Computed values

W (space group Pm-3n) / spline MEAM (force field) / lowest optical phonon at the zone centre (negative if imaginary) 81.66 cm⁻¹
Al2B (space group P-3m1) / HSE06 / density of states within about 0.2 eV of the Fermi level 0.226 states/eV per atom